a-InGaZnO₄, O atom (bonded to 1 In and 2 Ga; 2.65 Å from the defect) at interstitial H (charge -1; as H on metal; nearest metals Ga at 1.7 Å, Zn at 1.7 Å, Ga at 3.0 Å, In at 3.3 Å and Ga at 3.4 Å) by LAK on r²SCAN geometries (remark: such values missed their lab check; a learned potential made the glass; the structure isn't a minimum in HSE06; usually not the lowest form at this charge) → quadrupole coupling C_Q of ¹⁷O 3.41 MHz